Calculations on the reaction B-N + NH3 → B-NH2 + H-N of one molecule with one B-N bond in amorphous SiBCN (hydrogen content 8 at.%, cell composition Si$_{28}$B$_{24}$N$_{54}$C$_8$H$_{10}$) (at one 1.45 Å bond picked as typical, with the attacked B bonded to 2 N and 1 C, and the leaving N to 1 B and 2 Si at angles of 104° and 116° to the bond) with r²SCAN on r²SCAN+rVV10 geometries (remark: barely checked against measurements; the glass is a bond-switching model; other bonds change too; this glass's gap and easiest reactions may be those of defects; probably about 0.2 eV too low, to judge by coupled cluster on molecules; includes the molecule's move from another atom, where it may react more easily; the attacked bond doesn't fully break) yield a transition-state energy above the molecule's lowest state beside the bond of 3.54 eV.